Calculated properties

r2SCAN ΔSCF run on hexagonal La2O3 (P-3m1), Hf on La's site next to Y on La's site, charge +1, on the O site with 4 La at 2.37 to 2.45 Å, atom: Y with 7 O at 2.24 to 2.60 Å, part of the defect (remark: such values missed their lab check, which had only other elements) finished: Y 3d binding energy minus that of yttrium substituting for lanthanum in charge state 0 = -0.08 eV, Y 3d BE shift due to initial-state effects, relative to the Y-on-La defect at q = 0 = -0.14 eV, final-state screening term in ΔE_B(Y 3d) relative to Y_La(q = 0) = 0.06 eV
rev-vdW-DF2 run on cyclo[CCCHCHCHCH] adsorbed on Ir(100) (remark: this method missed its lab check) finished: E_f (vs. CH4(g), H2(g)) = 4.90 eV
r2SCAN on HSE06 geometries run on ordered Hf0.5Zr0.5O2 (Pc), Al-on-Hf substitution complexed with a N-on-O substitution, polar orthorhombic phase, Hf and Zr in alternate (001) planes, charge +1, spin 1/2, on the O site with 2 Hf and 1 Zr at a mean 2.11 Å, about C1 symmetry, nucleus: O with 1 N at 1.40 Å, 1 Hf at 2.15 Å and 1 Zr at 2.29 Å, 1.4 Å from the atom with the most spin finished: ¹⁷O nuclear quadrupole coupling e²Qq/h = -11.7 MHz, spin-up minus spin-down electron count in the atom's Voronoi cell = 0.102 electrons
optB86b-vdW on r2SCAN geometries run on tetragonal IrO2 (P4_2/mnm), Sc diffusing by the vacancy mechanism, replacing iridium, with an iridium-site vacancy as its partner (remark: the same calculation in r2SCAN missed its lab check) finished: diffusion activation energy at constant vacancy concentration = 4.45 eV
G0W0@ωB97X-D3(BJ)//ωB97X-D3(BJ) run on gaseous IrH2F2, name: difluorodihydridoiridium (remark: not checked against measurements) finished: electron binding energy of occupied level 1, numbered downward from the highest with degenerate levels taken together = 9.9 eV, electron binding energy of occupied level 2, numbered downward from the highest with degenerate levels taken together = 10.3 eV, electron binding energy of occupied level 3, numbered downward from the highest with degenerate levels taken together = 10.8 eV, electron binding energy of occupied level 4, numbered downward from the highest with degenerate levels taken together = 11.4 eV, electron binding energy of occupied level 5, numbered downward from the highest with degenerate levels taken together = 11.9 eV, electron binding energy of occupied level 6, numbered downward from the highest with degenerate levels taken together = 13.6 eV
LAK on r2SCAN geometries run on non-crystalline Ga-Zn oxide of metal composition Ga:Zn = 1:5, Zn atom (neighbours O at 1.95, 1.96 and 1.97 Å; nearest metal Ga at 2.68 Å; 4.86 Å from the defect) at an O vacancy holding one H (charge 0; as H on metal; the missing O was bonded to 1 Ga and 2 Zn; nearest metals Zn at 1.8 Å, Zn at 2.1 Å, Zn at 2.7 Å, Ga at 2.7 Å and Zn at 2.8 Å) (remark: not checked against measurements; a learned potential made the glass; the isotropic part lacks core polarization; this form is never the stable one in HSE06) finished: ⁶⁷Zn isotropic hyperfine parameter A_iso = 263 MHz, principal ⁶⁷Zn HFCC (smallest in magnitude) = 252 MHz, intermediate-magnitude principal component of the zinc-67 hyperfine interaction = 253 MHz, largest-magnitude principal component of the zinc-67 hyperfine interaction = 284 MHz
r2SCAN+rVV10 run on Ge(100)-(2×1), with one H on each dimer atom, etch step (*Ge)2Ge(OH)2 + H2O(g) → (*Ge)Ge(OH)3 + *GeH (H2O breaking the Ge-Ge back bond; once the site has reacted with 1 H2O), 1.28 nm² cell (remark: not checked against measurements) finished: energy change on adsorption of the intact reactant (negative if bound) = -0.51 eV, reaction energy ΔE_r (product relative to isolated reactants) = 0.17 eV
DFT-r2SCAN run on rutile GeO2 (P4_2/mnm), N-on-O substitution complexed with the O vacancy, charge +1, nearly C2v symmetry, local vibrational mode: the only one finished: fraction of the mode's kinetic energy localized on the defect's N atom = 0.86, fraction of the mode's kinetic energy on a Ge atom 1.79 Å from the defect's N atom (larger fraction of 2 such atoms) = 0.03, lesser of the fractional contributions to the mode kinetic energy from the 2 Ge neighbours 1.79 Å away from the N of the defect = 0.03, angle between the c axis and the displacement of the defect N atom = 0 deg